DFT results

Sr$_{3}$Ce$_{2}$ZrN$_{6}$ (C2/m) / r2SCAN shifted to the HSE06 gap / refractive index at 589 nm (nearly perpendicular to the ab plane) 3.29 / refractive index at 589 nm (along b) 3.54 / refractive index at 589 nm (at 3° from a) 3.59
MnSb$_{2}$O$_{6}$ (P321) / r2SCAN+U shifted to the HSE06 gap / refractive index at 589 nm (across c) 2.04 / refractive index at 589 nm (along c) 2.00
CsHICl (Pm) / r2SCAN+rVV10 shifted to the HSE06 gap / refractive index at 589 nm (at 32° from c) 1.62 / refractive index at 589 nm (along b) 1.64 / refractive index at 589 nm (at 42° from a) 1.86
Na3UI2Cl6 (C2/m, no. 12) / r2SCAN+U shifted to the HSE06 gap / refractive index at 589 nm (at 43° from a) 1.24 / refractive index at 589 nm (along b) 2.07 / refractive index at 589 nm (at 41° from c) 2.33
Sr22Nb10O47 (P1) / r2SCAN shifted to the HSE06 gap / refractive index at 589 nm (at 17° from c) 1.95 / refractive index at 589 nm (at 13° from b) 1.96 / refractive index at 589 nm (at 25° from a) 1.98
Rb$_{7}$Au$_{3}$O$_{2}$ (I4/mmm) / r2SCAN shifted to the HSE06 gap / refractive index at 589 nm (across c) 1.95 / refractive index at 589 nm (along c) 2.28
K$_{2}$OsCOBr$_{5}$ (Pnma) / r2SCAN+rVV10 shifted to the HSE06 gap / refractive index at 589 nm (along a) 2.36 / refractive index at 589 nm (along b) 2.42 / refractive index at 589 nm (along c) 2.27
TlGaSiO4 (P31c) / r2SCAN shifted to the HSE06 gap / refractive index at 589 nm (across c) 1.84 / refractive index at 589 nm (along c) 1.82
CuAsO$_{4}$ (C2/m) / r2SCAN+rVV10 shifted to the HSE06 gap / refractive index at 589 nm (at 49° from a) 1.89 / refractive index at 589 nm (at 17° from c) 3.18 / refractive index at 589 nm (along b) 3.20
C$_{6}$H$_{18}$F$_{4}$GeP$_{2}$ (P2$_{1}$/c) / r2SCAN+rVV10 shifted to the HSE06 gap / refractive index at 589 nm (at 8° from a) 1.62 / refractive index at 589 nm (nearly perpendicular to the ab plane) 1.63 / refractive index at 589 nm (along b) 1.63
AuPa(PO4)2 (C2/m) / r2SCAN shifted to the HSE06 gap + SOC / refractive index at 589 nm (along b) 1.73 / refractive index at 589 nm (at 22° from a) 1.75 / refractive index at 589 nm (at 37° from c) 1.80
gamma-glycine (C$_{2}$H$_{5}$O$_{2}$N) / r2SCAN+rVV10 shifted to the HSE06 gap / refractive index at 589 nm (across c) 1.63 / refractive index at 589 nm (along c) 1.62
AlV3O6 (C2) / r2SCAN+U shifted to the HSE06 gap / refractive index at 589 nm (at 39° from c) 1.78 / refractive index at 589 nm (at 39° from a) 2.37 / refractive index at 589 nm (along b) 2.40
Tl$_{2}$PdBrCl$_{3}$ (Amm2) / r2SCAN+rVV10 shifted to the HSE06 gap / refractive index at 589 nm (along a) 1.99 / refractive index at 589 nm (along b) 2.18 / refractive index at 589 nm (along c) 2.18
Ra$_{2}$NH (P$\bar{3}$m1) / r2SCAN+rVV10 shifted to the HSE06 gap / refractive index at 589 nm (across c) 3.02 / refractive index at 589 nm (along c) 3.05
TlRaIO$_{6}$ (P312) / r2SCAN shifted to the HSE06 gap / refractive index at 589 nm (across c) 1.94 / refractive index at 589 nm (along c) 1.86